{"formula": "PbGe2Si7", "sg": "R3m, rhombohedral", "xc": "PET-OMat-S (machine-learned potential)", "remark": "without LO-TO splitting", "ω_max(Γ) [1/cm]": 457}
{"formula": "V3Mo", "sg": "Fm-3m, cubic", "xc": "PBEsol", "remark": "without LO-TO splitting", "ω_max(Γ) [1/cm]": 290}